According to DFT-r2SCAN, AlCaInSr (F-43m) has a mean atoms-in-molecules (AIM) basin volume for Sr of 20.7 Å³, a mean atoms-in-molecules (AIM) basin volume for Ca of 16.1 Å³, a mean atoms-in-molecules (AIM) basin volume for In of 41.9 Å³ and a mean atoms-in-molecules (AIM) basin volume for Al of 39.4 Å³.